crystal	space group	method	Δn(ω→0) in the IPA	static refractive index in the independent-particle approximation
La2Sn2O7	Fd-3m	r2SCAN with independent particles and HSE06's gap, at long wavelengths	0.000	1.98
ordered Ge$_{0.125}$Si$_{0.875}$	P$\bar{4}$3m, #215	r2SCAN with independent particles and G0W0's gap, at long wavelengths	0.000	3.31
Mg$_{3}$Te$_{2}$Se	Cc, #9	r2SCAN with independent particles and HSE06's gap, at long wavelengths	0.003	2.23
Mo$_{3}$Li$_{4}$O$_{8}$	C2, #5	r2SCAN+U with independent particles and r2SCAN+U's gap, at long wavelengths	0.290	2.21
InMgAgTe$_{3}$	Cm, #8	r2SCAN+rVV10 with independent particles and HSE06's gap, at long wavelengths	0.038	2.71
CuGdS$_{2}$	P2$_{1}$/c, #14	r2SCAN with independent particles and HSE06's gap, at long wavelengths	0.090	2.82
Al$_{2}$Se$_{5}$	C2/m, #12	r2SCAN with independent particles and HSE06's gap, at long wavelengths	0.993	2.96
stannite-type GaZn$_{2}$CuSe$_{4}$	-	r2SCAN+rVV10 with independent particles and HSE06's gap, at long wavelengths	0.025	2.63
2H-tungsten(IV) telluride	-	r2SCAN with independent particles and HSE06's gap, at long wavelengths	0.683	3.81
CaGe$_{2}$O$_{5}$	Pbam, #55	r2SCAN with independent particles and HSE06's gap, at long wavelengths	0.064	1.85
Cu$_{3}$Ca$_{2}$O$_{5}$	Cmmm, #65	r2SCAN+U with independent particles and r2SCAN+U's gap, at long wavelengths	0.864	2.52
Ga$_{2}$MgSiN$_{4}$	Pmn2$_{1}$, #31	r2SCAN with independent particles and G0W0's gap, at long wavelengths	0.014	2.05
Sn$_{4}$Cu$_{3}$SrO$_{12}$	Im$\bar{3}$, #204	r2SCAN+U with independent particles and r2SCAN+U's gap, at long wavelengths	0.000	2.14
IrAgK$_{2}$Cl$_{6}$	P$\bar{3}$m1, #164	r2SCAN+rVV10 with independent particles and HSE06's gap, at long wavelengths	0.042	1.81
NpAgSe$_{2}$	P2$_{1}$/c, #14	r2SCAN with independent particles and HSE06's gap, at long wavelengths	0.099	2.95